- theta-Al₂O₃ (C2/m): GGA-PBE energy of formation -2.97 eV per atom [measured: Al2O3 (α, R-3c): formation enthalpy = -400.4 kcal/mol (298.16 K)]